{"compound": "otherwise H-covered Si(001)-2×1 with rebonded SB steps", "system": "reaction Si3H8(g) → Si2H5* + SiH3* (dissociative adsorption) at two neighbouring rebonded atoms at a step's foot (bare Si and bare Si), 4.73 nm² cell", "method": "RPBE//r²SCAN+rVV10", "remark": "not checked against measurements", "E_ads before reaction (negative = bound) [eV]": 0.29, "ΔE_rxn from the separated reactants to the product [eV]": -1.97}
{"compound": "β-Si3N4 (0001) surface with NH2 and NH densities of 6.0 and 6.0 nm⁻², respectively", "system": "reaction N-H* + Si(nPr)(OMe)3 → N-Si(nPr)(OMe)2* + MeOH (first ligand exchange), 1.50 nm² slab cell", "method": "transition-state theory on r²SCAN+rVV10", "remark": "this method missed its lab check on barriers; a higher saddle may lie on the way", "log10[k(100 °C)/s⁻¹], starting from the adsorbed state": -1.9, "log10[k(200 °C)/s⁻¹], starting from the adsorbed state": 1.0, "log10[k(300 °C)/s⁻¹], starting from the adsorbed state": 2.8, "log10[k(400 °C)/s⁻¹], starting from the adsorbed state": 4.2}
{"compound": "saddle point for the gas-phase IrF6 + SiCl4 → IrClF5 + SiCl3F ligand-exchange reaction", "system": "quartet path, step 2 of 2", "method": "ωB97X-D3(BJ)", "absolute value of the imaginary frequency [cm⁻¹]": 96, "fluorine–chlorine interatomic distance for the additional bond joining the reactants [Å]": 2.45, "Mayer bond order of the extra fluorine–chlorine bond connecting the two reactant fragments": 0.12, "Hirshfeld charge of the first reactant fragment [e]": -0.24, "spin density summed over the first reactant's atoms": 2.10}
{"compound": "3C-SiC", "space_group": "F-43m", "system": "Sb on Si's site, charge +1, no free-carrier scattering, 1e20 defects/cm³", "method": "r²SCAN + T-matrix and Boltzmann transport", "remark": "this method missed its lab check on dopants that give free carriers; the defect's scattering is probably a little low; may not be converged in the phonon mesh", "lattice thermal conductivity reduction at 300 K [%]": 59, "1/κ_defective − 1/κ_pristine at 300 K [m K/kW]": 2.8}
{"compound": "gas-phase dissociative ionization e⁻ + Pt(MeCp)Me → PtMe⁺ + MeCp + 2 e⁻", "method": "B2GP-PLYP-D3(BJ)//ωB97X-D3(BJ)", "remark": "not checked against measurements; a ground state's spin is unsure; lacks the spin-orbit correction", "thermochemical reaction threshold ΔE(0 K) [eV]": 11.75}
{"compound": "α-cristobalite SiO2(101) slab with single (Q3) silanols at a coverage of 4.9 nm⁻²", "system": "surface O atom (bonded to Si, and to Hf of the adsorbate; 0.2 Å below the adsorbate-free surface's top heavy atom) beside the adsorbed product of the step O-Hf(C5H5)(NMe2)2* + O3 → O-Hf(C5H5)(NMe2)(NMeCH2-OOOH)* (earlier: HfCp(NMe2)3 binds at O-H and loses NMe2 as HNMe2), surface coverage 0.61 nm⁻²", "method": "r²SCAN+rVV10", "remark": "the product may have lower forms", "d(O–Si) [Å]": 1.60, "bond length between surface O and adsorbate Hf [Å]": 1.97}
{"compound": "Be-doped rock-salt MgO (1 Be replacing Mg in 16 formula units)", "system": "(111) film at -1% biaxial strain, space group Cm, pseudocubic axes a ≤ b ≤ c, single domain at 0 K and fixed strain", "method": "LDA", "remark": "the same calculation in r2SCAN+rVV10 missed its lab check; r2SCAN+rVV10 misses the rise in permittivity seen in real (Be,Mg)O films", "smallest eigenvalue of the static dielectric tensor": 9.36, "intermediate principal component of the diagonalized static dielectric tensor": 9.51, "largest eigenvalue of the static dielectric tensor": 10.4}
{"compound": "dissociative electron ionisation of an isolated Sn(SiCl3)Cl3 molecule into Sn(SiCl3)Cl2⁺, atomic chlorine and 2 outgoing electrons", "method": "ωB97M-V//ωB97X-D3(BJ)", "remark": "not checked against measurements", "thermochemical reaction threshold ΔE(0 K) [eV]": 11.41}
{"compound": "sapphire (aluminium oxide)", "system": "C-on-Al substitution neighboring a C-on-Al substitution, charge +2, Ci symmetry, local vibrational mode: the 2nd highest of 6, shared by the defect's C and C", "method": "r2SCAN", "mode kinetic energy fraction on one of the two defect C atoms": 0.37, "modal KE fraction on the other defect C": 0.36, "proportion of the vibrational mode's kinetic energy carried by an O neighbour 1.27 Å away from the C of the defect (greater share of 2 such neighbours)": 0.11, "fraction of the mode's kinetic energy on an O atom 1.27 Å from the defect's C (smaller fraction of 2 such atoms)": 0.11, "vibration angle from the c-axis for one of the two defect C atoms [deg]": 87}
{"compound": "hydroxylated monoclinic HfO2(-111) surface (2.3 terminal OH/nm², 2.3 bridging OH/nm²)", "system": "Cl atom (bonded to Hf; one of 2 alike) of intact adsorbed HfCl4, surface coverage 0.76 nm⁻²", "method": "r²SCAN ΔSCF on r²SCAN+rVV10 geometries", "remark": "its lab check passed, but had no case like this; partly dissociated, with a bond stretched by over 18%; at best metastable, as a reacted form is lower; a bond of the surface opens", "BE(Cl 2p3/2) relative to E_vac of the surface prior to adsorption (single-line experimental calibration) [eV]": 203.18}
{"compound": "bare Mo(110) slab", "system": "imidazole adsorbed, A = 1.12 nm², P = 10 Pa", "method": "transition-state theory on r²SCAN+rVV10", "log10 of the fractional coverage of physisorbed or chemisorbed intact molecules in equilibrium with the gas at 250 °C, not counting reactions": 0.0}
{"compound": "free-standing (011) slab of polar orthorhombic (Pca21) ZrO2 with 8 cation layers", "system": "polar axis c, with 1 × (O²⁻ added on the positive face and O²⁻ taken off on the negative face) per 38 Å² cell", "method": "r²SCAN+rVV10", "remark": "not checked against measurements; it may have no barrier to the lower form; only metastable", "expansion (+) or contraction (−) of the 7–8 cation layer spacing relative to bulk (numbering starts at the face the polarization points toward) [%]": -4.7}
{"compound": "W(110) (clean surface)", "system": "Si atom (in SiH; bonded to H, and to 3 W of the surface; one of 2 alike) of reacted Si2H6 (split into 2 × SiH3 (on W)), surface coverage 0.88 nm⁻²", "method": "r²SCAN+rVV10", "remark": "other products may be lower", "d(Si–H) [Å]": 1.48, "shortest Si(adsorbate)–W(surface) bond length [Å]": 2.51, "length of the longest bond from silicon to surface tungsten [Å]": 2.54, "height relative to the topmost heavy atom of the surface before adsorption [Å]": 1.9}
{"compound": "gaseous Hf(NMe2)⁺", "system": "singlet, cation of: (dimethylamido)hafnium", "method": "PBE0-D3(BJ)//ωB97X-D3(BJ)", "singlet-to-triplet electronic energy change [eV]": 0.33}
{"compound": "ordered Hf0.5Zr0.5O2", "space_group": "Pc", "system": "interstitial H neighboring interstitial H, polar orthorhombic phase, Hf and Zr in alternate (001) planes, charge -2, atom: O with 2 Hf at 2.05 to 2.44 Å, 2 Zr at 2.09 to 2.33 Å and 2 O at 2.45 to 2.50 Å, 2.2 Å from the defect", "method": "HSE06 ΔSCF on r²SCAN geometries", "remark": "such values missed their lab check", "O 1s binding energy shift with respect to the corresponding site in the pristine bulk [eV]": -0.47, "O 1s core-level shift with respect to the site-averaged pristine bulk value [eV]": -0.71}
{"compound": "InGaZnO4", "space_group": "P2/m", "system": "Re on Ga's site, with its cations ordered, in its lowest form at each charge", "method": "DD-r²SCAN", "remark": "not checked against measurements", "V_rel (q = +3, EF = VBM) [Å3]": 15.4, "relaxation volume (charge state +3, electron reservoir at the CBM) [Å3]": 26.4}